DFT results

lutetium(III) fluoride [Pmmn, no. 59]; mTASK (remark: doubtful); hole effective mass (harmonic mean over directions) 1.997 m₀
magnesium tin zinc oxide (Mg₃Sn₂ZnO₆) [P4mm, no. 99], pressure: 4.5 GPa; r²SCAN+D3(BJ) (remark: doubtful); hole effective mass (harmonic mean over directions) 1.656 m₀
GeFBr [C2/m, no. 12]; TASK; hole effective mass (harmonic mean over directions) 0.966 m₀
C₄H₁₂Br₄FeP [F-43m, no. 216], pressure: 1 GPa; rVV10; hole effective mass (harmonic mean over directions) 0.927 m₀; maximum local spin moment 3.656 μ_B
calcium bismuth titanium oxide (CaBi₂TiO₆) [R3, no. 146], pressure: 16 GPa; HSE06 (remark: doubtful); hole effective mass (harmonic mean over directions) 0.956 m₀
MnAg₂SO₆ [R3, no. 146]; r²SCAN; hole effective mass (harmonic mean over directions) 3.270 m₀; maximum local spin moment 2.817 μ_B; median photon energy of the optical transitions 5.130 eV
ordered Hg₀.₆Zn₀.₄S [I-4m2, no. 119], uniaxially strained by +1% along [001]; r²SCAN; hole effective mass (harmonic mean over directions) 0.197 m₀; strain energy 0.252 meV/atom; uniaxial stress (tension positive) 0.380 GPa
calcium lead bromide (CaPb₂Br₆) [R-3m, no. 166]; HSE06 (remark: doubtful); hole effective mass (harmonic mean over directions) 1.241 m₀